Computed values

At the SCAN level, Rh₃CaGe₂ [#191] (remark: doubtful) shows a DOS within ~0.4 eV of EF of 0.411 states/eV per atom.